First-principles data

[DFT-PBEsol] Ta2Mn3Al (Cmmm), on the lattice of V2Mn3Al: near-Fermi-level density of states (DOS, window half-width ≈ 0.2 eV) = 0.859 states/eV per atom, near-E_F spin polarization = -41.83 %, max. atomic spin moment m_s = 0.532 μB